Simulation summary

We ran revM06 on MgS2Sn (P3m1, no. 156) and found that its calculated direct band gap is 3.525 eV.